Calculations on Ru(acac)2(CO)2* → Ru(acac)(CO)2* + acac* on Ru(0001) with 23.9 B nm⁻² preadsorbed (1.59 nm² cell, acac: acetylacetonate) with RPBE//rev-vdW-DF2 (remark: the surface itself rearranges; the search may have missed a lower arrangement of the layer; only an estimate, as no saddle converged; the reactant is unbound in this method, so this means little) yield an ETS − EIS, with the adsorbed reactant as initial state of 2.40 eV. Calculations on the reaction HI* → H* + I* on Mo(110) precovered with 3.6 PF3 per nm² (1.12 nm² cell) with r2SCAN+rVV10//rev-vdW-DF2 (remark: the same calculation in rev-vdW-DF2 missed its lab check on clean surfaces' barriers; the saddle is mainly another motion than the bond's breaking) yield an ETS − EIS, with the adsorbed reactant as initial state of 0.13 eV and a reverse barrier height, Eb,rev, from products at infinite separation on the surface of 2.68 eV. Calculations on the reaction Ir(CH2CHCH2)3* → Ir(CH2CHCH2)2* + CH2CHCH2* on Ir(111) precovered with 3.7 CH3C per nm² (1.61 nm² cell) with r2SCAN+rVV10//rev-vdW-DF2 (remark: the same calculation in rev-vdW-DF2 missed its lab check on clean surfaces' barriers) yield an ETS − EIS, with the adsorbed reactant as initial state of 1.08 eV, a reverse barrier height, Eb,rev, from products at infinite separation on the surface of 4.04 eV and a transition-state energy relative to the gas-phase reactant of 0.07 eV. With RPBE//rev-vdW-DF2, we obtain for the reaction Ni(acac)2* → Ni(acac)* + acac* on Al/Ni-terminated NiAl(110) precovered with 21.9 Ni per nm² (1.64 nm² cell, acac: acetylacetonate) (remark: the program warned about an electronic state; may include the slab's own magnetism; only an estimate, as no saddle converged) an ETS − EIS, with the adsorbed reactant as initial state of 0.44 eV.